Simulation summary

1. Au3Cu5Sn8 (P2/m), Ga substituting for Sn (site 3 of 4), 12.5% Ga: PBEsol density of states within about 0.4 eV of the Fermi energy 0.342 states/eV per atom
2. rhombohedral NiCoSi₄ (R-3m, No. 166): PBEsol density of states within about 0.4 eV of the Fermi energy 0.196 states/eV per atom
3. hexagonal AlHf₄N₃ (P6₃/mmc, No. 194), C_N (site 1 of 2), x_C = 16.7%: SCAN density of states within about 0.4 eV of the Fermi energy 0.229 states/eV per atom
4. orthorhombic Pt₂NbSi₃ (Pmc2₁, No. 26): optB88-vdW density of states within about 0.4 eV of the Fermi energy 0.313 states/eV per atom
5. IrPt (R-3m): r2SCAN density of states within about 0.4 eV of the Fermi energy 1.262 states/eV per atom
6. cubic Al₄Ni₃Co (Im-3m, No. 229), neutral Va_Al, supercell of 32 atoms: PBEsol density of states within about 0.4 eV of the Fermi energy 0.525 states/eV per atom, spin polarisation near the Fermi level -5.14 %, largest local magnetic moment (spin contribution) 0.621 μB
7. monoclinic ordered PtSi₀.₂₅Ge₀.₇₅ (Pm, No. 6), Ag_Pt (site 3 of 4), x_Ag = 6.25%: r2SCAN density of states within about 0.4 eV of the Fermi energy 0.277 states/eV per atom
8. tetragonal RuHfSr₂O₆ (I4/m, No. 87): PBEsol (remark: doubtful: the average over energy may be far from the value at the Fermi level itself, and can even change the other way) density of states within about 0.4 eV of the Fermi energy 0.299 states/eV per atom, spin polarisation near the Fermi level -60.66 %
9. AlV₂C MAX phase (P6₃/mmc, No. 194): LDA density of states within about 0.4 eV of the Fermi energy 0.547 states/eV per atom
10. monoclinic NbWSi₄ (C2/m, No. 12): PBE density of states within about 0.4 eV of the Fermi energy 0.269 states/eV per atom
11. trigonal Si₆CGe₅ (P3m1, No. 156): optB88-vdW density of states within about 0.4 eV of the Fermi energy 0.075 states/eV per atom
12. orthorhombic ZrS (Pmmn, No. 59), +1% biaxial strain in the (100) plane: GFN1-xTB (tight binding) (remark: doubtful: it relaxed to a cell whose proportions differ from the given one's by over 8%) density of states within about 0.4 eV of the Fermi energy 3.042 states/eV per atom
13. tetragonal TlLiNa₂Te₃ (P4/mmm, No. 123): PBE (remark: doubtful) density of states within about 0.4 eV of the Fermi energy 0.453 states/eV per atom
14. TiNbSi4 (Amm2), neutral Si vacancy (site 1 of 4), 30-atom cell: rev-vdW-DF2 density of states within about 0.4 eV of the Fermi energy 0.317 states/eV per atom
15. YNbSe4 (P2/m), W substituting for Nb, 1 in 4: rev-vdW-DF2 density of states within about 0.4 eV of the Fermi energy 0.316 states/eV per atom
16. monoclinic CrMo₇N₈ (Cm, No. 8), F_N (site 5 of 6), 1/16 substitution: PBE density of states within about 0.4 eV of the Fermi energy 0.425 states/eV per atom, spin polarisation near the Fermi level -1.02 %, net magnetic moment of the simulation cell (spin only) 0.580 μB, largest local magnetic moment (spin contribution) 0.732 μB
17. Sr2RuNbO6 (I4/m): PW91 density of states within about 0.4 eV of the Fermi energy 0.297 states/eV per atom, spin polarisation near the Fermi level -62.45 %, largest local magnetic moment (spin contribution) 0.738 μB
18. WMoAl10 (P312), neutral W-on-Al antisite (site 4 of 5), 36-atom cell: PBE density of states within about 0.4 eV of the Fermi energy 0.288 states/eV per atom
19. rhombohedral HfMg (R-3m, No. 166), neutral Va_Mg, supercell of 32 atoms: AM05 density of states within about 0.4 eV of the Fermi energy 0.851 states/eV per atom
20. Ga4N2PAs (P3m1), Cd substituting for Ga (next to 4 N), 6.25% Cd: rSCAN (remark: doubtful) density of states within about 0.4 eV of the Fermi energy 0.070 states/eV per atom
21. Na2H (P-3m1), neutral H interstitial, 27-atom cell: PBEsol+D3(BJ) density of states within about 0.4 eV of the Fermi energy 0.193 states/eV per atom
22. tetragonal ordered Mg₀.₅Cd₀.₅Te (P4/mmm, No. 123), Bi_Cd, 1/8 substitution: LDA density of states within about 0.4 eV of the Fermi energy 0.134 states/eV per atom
23. monoclinic Cu₂NiCo (Cm, No. 8): r2SCAN density of states within about 0.4 eV of the Fermi energy 0.738 states/eV per atom, spin polarisation near the Fermi level -57.76 %, largest local magnetic moment (spin contribution) 2.039 μB
24. orthorhombic SnGeSiC (Pmn2₁, No. 31): LAK density of states within about 0.4 eV of the Fermi energy 0.259 states/eV per atom